{"formula": "scandium tellurate (Sc2TeO6)", "sg": "P321, no. 150", "xc": "r²SCAN+rVV10", "bulk modulus [GPa]": 171}
{"formula": "Cu3O2(O2)", "sg": "P21/c, no. 14", "xc": "r²SCAN+U+rVV10", "bulk modulus [GPa]": 150}
{"formula": "Ti2AuC", "sg": "P-3m1, no. 164", "xc": "r2SCAN meta-GGA", "bulk modulus [GPa]": 152}
{"formula": "Zn2GeSiAs4", "sg": "I-4", "xc": "r²SCAN+rVV10", "bulk modulus [GPa]": 76}
{"formula": "Mg4CdIn2Ga4O8(PO4)4", "sg": "C2/m, no. 12", "xc": "r²SCAN+rVV10", "bulk modulus [GPa]": 135}
{"formula": "Sr2TiSnN4", "sg": "I-4, no. 82", "xc": "r2SCAN meta-GGA", "bulk modulus [GPa]": 96}
{"formula": "Fe8Co2Si", "sg": "C2/m, no. 12", "xc": "r2SCAN meta-GGA", "bulk modulus [GPa]": 181}
{"formula": "Ba2Mg2RuO2", "sg": "I4/mmm", "xc": "r²SCAN+rVV10", "bulk modulus [GPa]": 79}